Simulation summary

Crystal, Space group, System, Functional, Result
Li6LaSb2As, R3m, -, r2SCAN+rVV10, shear modulus 34 GPa; Young's modulus 81 GPa
tungsten molybdenum telluride WMo2Te6, "Cmcm, #63", -, DD-RSH-CAM with spin-orbit coupling, theoretical excess of the least direct gap over the band gap by DD-RSH-CAM 0.11 eV
GeSiAs, "C2/m, #12", -, "a learned potential, on slabs that it relaxed and DFT didn't", "mean surface energy of the equilibrium shape, from slabs that a learned potential relaxed and DFT didn't 0.77 J/m²; share of the equilibrium shape on its main form of face, from slabs that a learned potential relaxed and DFT didn't 35 %; flatness of the equilibrium shape, from slabs that a learned potential relaxed and DFT didn't 1.41; elongation of the equilibrium shape, from slabs that a learned potential relaxed and DFT didn't 1.27; sphericity of the equilibrium shape, from slabs that a learned potential relaxed and DFT didn't 0.87"
sodium copper selenide Na3CuSe2, "R-3c, #167", -, r2SCAN, density 3.23 g/cm³; energy above competing phases 29 meV/atom; cohesive energy 3.01 eV/atom
calcium zirconium oxide Ca2ZrO3, "P6_3/mmc, #194", -, r2SCANh, theoretical band gap 1.20 eV
lutetium thallium boride Lu5Tl4B8, "R-3m, #166", -, r2SCAN+rVV10, net moment 0.00 μB/atom
potassium lutetium zirconium oxide KLuZrO4, "P-42_1m, #113", -, r2SCAN, net moment 0.00 μB/atom
Ni-Os-Pt-Zn compound Ni4OsPt10Zn, "P4/mmm, #123", (100) surface plane, r2SCAN, surface energy 2.12 J/m2
barium scandium selenide BaSc31Se32, "P4/mmm, #123", -, r2SCAN, shear modulus 42 GPa; Young's modulus 109 GPa
Rh2Th2O7, Fd-3m, -, r2SCAN, energy of formation -2.53 eV/atom
lanthanum titanium nitride La3Ti20N30, "P2/m, #10", hydrogen interstitial defect, r2SCAN, binding energy of one added H atom 1.94 eV; volume that one added H atom takes up -0.5 Å³; change of the cell's net moment with one H atom added 0.00 μB
Be4Si4SbAs7, "P1, #1", hydrogen interstitial defect, "r2SCAN, against HSE06's band edges", "defect's donor level, below the conduction-band bottom 0.88 eV; defect's acceptor level, above the valence-band top 0.41 eV; defect's deepest level, from the nearer band edge 0.41 eV; formation energy of interstitial H⁺ at the valence-band top 1.54 eV"
Rh5In6, Immm, -, r2SCAN, theoretical band gap 0.00 eV
magnesium mercury tin arsenide MgHgSn2As4, "I-4, #82", -, G0W0 with spin-orbit coupling, theoretical band gap 0.31 eV
Sc4TeS5, C2, -, r2SCAN, energy of formation -1.99 eV/atom
BiV2Te3I, "P3m1, #156", -, r2SCAN+D4, barrier to sliding 1.12 meV/Å²